DFT-HSE06 run on hexagonal MoP, +1.5% [0001]/[11-20] shear strain finished: min. optical phonon freq. at Γ (imag. as negative) = 407.1 1/cm
DFT-r2SCAN run on Nb5Zn (P-62m, #189) finished: min. optical phonon freq. at Γ (imag. as negative) = -91.06 1/cm
PET-OMat-S (machine-learned potential) run on AuSnAs (R3m) finished: min. optical phonon freq. at Γ (imag. as negative) = 58.33 1/cm
DFT-PBEsol run on ordered In0.5Ga0.5N (R-3m, #166), at the lattice parameters of ScGaN2 finished: min. optical phonon freq. at Γ (imag. as negative) = 154.4 1/cm
DFT-r2SCAN run on Al2GeS (I-42d, #122), (110)-plane biaxial strain: -1% finished: min. optical phonon freq. at Γ (imag. as negative) = 102.2 1/cm
MACE-MPA-0 (machine-learned potential) run on CdZnSn2As4 (I-4), at 1.5 GPa finished: min. optical phonon freq. at Γ (imag. as negative) = 43.21 1/cm
MACE-MPA-0 (machine-learned potential) run on SnSi6C (P-42m, #111) finished: min. optical phonon freq. at Γ (imag. as negative) = 95.73 1/cm
PET-MAD-S 1.6 (machine-learned potential) run on Sc3ZrAs2 (P-4m2, #115) finished: min. optical phonon freq. at Γ (imag. as negative) = 109.1 1/cm
PET-OMat-S (machine-learned potential) run on PbO2 (C2/m, #12) finished: min. optical phonon freq. at Γ (imag. as negative) = 71.14 1/cm
DFT-PBEsol run on AlTlP2 (I-42d, #122) finished: min. optical phonon freq. at Γ (imag. as negative) = 52.73 1/cm
Stillinger-Weber (force field) run on Cd4Zn2S3Se3 (P3m1, #156) finished: min. optical phonon freq. at Γ (imag. as negative) = 39.30 1/cm
BLYP+D4 run on Be2Cd2STe3 (Pmm2), on the lattice of Be2Hg2STe3 finished: min. optical phonon freq. at Γ (imag. as negative) = 23.17 1/cm
DFT-r2SCAN run on ordered Cd0.25Zn0.75Te (P-4m2, #115) finished: min. optical phonon freq. at Γ (imag. as negative) = 38.02 1/cm, relative permittivity εr (electronic contribution, averaged over directions) = 7.797, n_avg (long-wavelength limit, mean over directions) = 2.792
HSE06+D3(BJ) run on NbBrCl (P3m1, #156), at the lattice parameters of VBrCl (remark: doubtful: a missing or small moment may come from starting with too little spin, or none) finished: min. optical phonon freq. at Γ (imag. as negative) = 174.9 1/cm
PET-OMat-S (machine-learned potential) run on BaAu2SiSe2Te2 (C2), on the lattice of BaAg2SiSe2Te2 finished: min. optical phonon freq. at Γ (imag. as negative) = 10.88 1/cm
DFT-r2SCAN run on Rh2O3(II)-type In2O3, -1.5% [010] uniaxial strain finished: min. optical phonon freq. at Γ (imag. as negative) = 94.77 1/cm, relative permittivity εr (electronic contribution, averaged over directions) = 4.654, n_avg (long-wavelength limit, mean over directions) = 2.157; vs experimental value: unstrained In2O3 (bixbyite, Ia-3): electronic permittivity = 4.6; unstrained In2O3 (cubic, Ia-3): refractive index = 2.093 (at 589 nm)